First-principles data

compound, space group, method, energy above hull (E_hull) [meV per atom], atomisation energy per atom [eV per atom], mass per unit volume [g/cm3], ΔHf (incl. SOC) [eV per atom]
Li₂PbSiSe₂S₂, C2, r²SCAN, 21, 3.71, 4.42, -0.979